First-principles data

When tantalum niobium nitride (Ta5NbN6) [P-62m, hexagonal] is calculated with PBEsol, the formation enthalpy is -1.37 eV atom⁻¹.

When calcium hafnium ruthenium oxide (Ca2HfRuO6) [C2/m, monoclinic] is calculated with PBE, the formation enthalpy is -2.53 eV atom⁻¹.

We ran r2SCAN on intermetallic Pd2AgSn2 [P3m1, trigonal] and found that its formation enthalpy is -0.36 eV atom⁻¹.

When barium tin zirconium oxide (BaSnZr2O6) [P4/mmm, tetragonal] is calculated with PBE, the formation enthalpy is -2.82 eV atom⁻¹.